crystal & symmetry & method & remark & electron band mass [mₑ] \\
\hline
rhombohedral CuRbCs4Sb2 & R-3m, No. 166 & r2SCAN-L & - & 0.23 \\
Ag2Hg6BiSbO12 & R-3 & r²SCAN & - & 0.64 \\
CdZn2O3 & Cmc21 & r²SCAN & - & 0.14 \\
monoclinic Au3CuRb4O8 & Cm, No. 8 & GGA-PBEsol & doubtful: it relaxed to a cell whose proportions differ from the given one's by over 8% & 2.39 \\
monoclinic Si5C3Sn2 & Cm, No. 8 & r²SCAN & doubtful: the gap is so narrow that the bands may be inverted & 0.32 \\
tetragonal PdRb2I6 & I4/m, No. 87 & BLYP & doubtful: the gap is so narrow that the bands may be inverted & 0.44 \\
trigonal TiSi2C3 & P3m1, No. 156 & r²SCAN & doubtful & 0.78 \\
monoclinic Mg2Si3O8 & C2/m, No. 12 & r2SCAN-L & - & 0.43 \\